| Crystal | Symmetry | System | Method | Result |
|---|---|---|---|---|
| AgTaZr | Cmme, orthorhombic | - | PBEsol | electronic density of states near the Fermi level (within about 0.2 eV) 0.964 states/eV per atom; isotropic shear modulus μ (Hill approximation) 30.03 GPa; Hill Young's modulus EH 83.70 GPa; free-carrier plasma energy averaged over all directions 4.387 eV; mean ρ0 × λ over crystal directions 11.32 10⁻¹⁶ Ω m²; Poisson's ratio νH in the Hill approximation 0.394 |
| MoSe₂TaTe₂ | P3m1, trigonal | under biaxial strain of +1.6% in the (0001) plane | LDA | electronic density of states near the Fermi level (within about 0.2 eV) 0.517 states/eV per atom |
| AuCa₂Ga | Fm3̄m, cubic | - | r²SCAN | electronic density of states near the Fermi level (within about 0.2 eV) 0.513 states/eV per atom; average vF 8.361 10⁵ m/s; free-carrier plasma energy averaged over all directions 6.495 eV; mean ρ0 × λ over crystal directions 10.36 10⁻¹⁶ Ω m² |
| Ta2Pd | I4/mcm | - | HSE06 | electronic density of states near the Fermi level (within about 0.2 eV) 0.696 states/eV per atom |